1. intermetallic FeNiZn2 (No. 123): PBEsol (remark: without LO-TO splitting) highest-frequency Γ mode without LO–TO splitting 272 1/cm
2. NaHgPS4 (I-4): mTASK computed minimum direct energy gap 3.467 eV
3. intermetallic Ag2In (No. 63): r2SCAN-L V/N 19 Å^3/atom
4. rubidium potassium gold phosphide RbKAuP (No. 11): PBEsol conduction-band effective mass 0.28 m_0